Compound	Symmetry	Functional	Volume [Å³/atom]
Zr3NiO	Cmcm	r²SCAN	16